| Compound | Symmetry | Theory | Result |
|---|---|---|---|
| La12Bi3PdSe8 | C2/m | r²SCAN+rVV10 | volumetric mass density 6.97 g cm⁻³; energy above the convex hull of competing phases 27 meV per atom; cohesive energy (E_coh) 5.40 eV per atom; D(E_F) 0.40 per eV per atom |
| Sr23O22(O2)2 | P4/mmm | DFT-r2SCAN | volumetric mass density 4.89 g cm⁻³; energy above the convex hull of competing phases 44 meV per atom; cohesive energy (E_coh) 5.12 eV per atom; D(E_F) 0.10 per eV per atom |
| CsMg4Sb2O6F7 | P312 | DFT-r2SCAN | volumetric mass density 4.25 g cm⁻³; energy above the convex hull of competing phases 104 meV per atom; cohesive energy (E_coh) 4.59 eV per atom |
| Sc5Ti4N7 | P-3m1 | DFT-r2SCAN | volumetric mass density 4.50 g cm⁻³; energy above the convex hull of competing phases 71 meV per atom; cohesive energy (E_coh) 6.36 eV per atom; D(E_F) 0.25 per eV per atom |
| Bi23MoSbAs7Te24 | Cm | r²SCAN+rVV10 | volumetric mass density 7.59 g cm⁻³; energy above the convex hull of competing phases 100 meV per atom; cohesive energy (E_coh) 2.78 eV per atom |
| Tl2TaO4 | I4/mmm | DFT-r2SCAN | volumetric mass density 10.03 g cm⁻³; energy above the convex hull of competing phases 165 meV per atom; cohesive energy (E_coh) 5.18 eV per atom; D(E_F) 0.41 per eV per atom |
| K4Na2LiAl3Ge2O12 | P1 | DFT-r2SCAN | volumetric mass density 3.08 g cm⁻³; cohesive energy (E_coh) 4.84 eV per atom |
| Hg3ZnS4 | I-42m | DFT-r2SCAN | volumetric mass density 6.83 g cm⁻³; energy above the convex hull of competing phases 31 meV per atom; cohesive energy (E_coh) 2.21 eV per atom |
| Y2Si3O3N4 | P2_1 | DFT-r2SCAN | volumetric mass density 4.28 g cm⁻³; energy above the convex hull of competing phases 1 meV per atom; cohesive energy (E_coh) 6.52 eV per atom |
| Ni(HNO3)(NO3)2 | Cc | r²SCAN+U+rVV10 | volumetric mass density 2.53 g cm⁻³; energy above the convex hull of competing phases 17 meV per atom |
| Ti3CuC2 | P6_3/mmc | DFT-PBEsol | volumetric mass density 5.45 g cm⁻³; energy above the convex hull of competing phases 93 meV per atom; D(E_F) 0.84 per eV per atom |
| WMoOsB | Cmc2_1 | DFT-r2SCAN | volumetric mass density 15.69 g cm⁻³; energy above the convex hull of competing phases 90 meV per atom; cohesive energy (E_coh) 7.17 eV per atom; D(E_F) 0.37 per eV per atom |